DFT results

We ran HSEsol on the barium magnesium oxide BaMg₂O₃ (space group Immm) (-0.75% biaxial strain in the (010) plane) and found that its calculated smallest direct gap is 4.859 eV. We ran PET-OMat-S (machine-learned potential) on the tungsten vanadium nitride WV₃N₄ (space group P3m1) and found that its volume is 11 Å³/atom. When Hg6SSe4Te (space group P3m1) is calculated with vdW-DF-C09, the volume is 29 Å³/atom. When Ca₂Cu₂In intermetallic (space group Immm) (on the lattice of Ba2Cu2In) is calculated with DFT-HSE06, the density of states within about 0.2 eV of the Fermi level is 0.362 states/eV per atom.